Simulation summary

Calculations on FeNi2Ir (P4/mmm) with PBE yield an anisotropy field μ0H_A (PBE) of 10.3 T, a hardness parameter κ calculated with PBE of 2.14, an upper bound on the energy product (PBE) of 254 kJ/m³ and a PBE magnetic polarization μ_0M of 1.13 T. With PBE, we obtain for Ta2Fe3Co (P63/mmc) an anisotropy field μ0H_A (PBE) of 7.6 T, a hardness parameter κ calculated with PBE of 2.29, an upper bound on the energy product (PBE) of 103 kJ/m³ and a PBE magnetic polarization μ_0M of 0.72 T. With PBE, we obtain for TaMnSb2 (P-3m1) an anisotropy field μ0H_A (PBE) of -28.5 T, a hardness parameter κ calculated with PBE of 0.00, an upper bound on the energy product (PBE) of 0 kJ/m³ and a PBE magnetic polarization μ_0M of 0.48 T.